crystal  case  functional  remark  ΔE_seg for the most stable segregation site, bulk Al substitutional reference (negative = attractive) [eV]
Ti at the Σ19 (331) symmetric tilt boundary about the [1-10] axis in fcc Al  0.87 nm² per solute atom  RPBE  the same calculation in r2SCAN missed its lab check; may depend on the cell's size  -0.05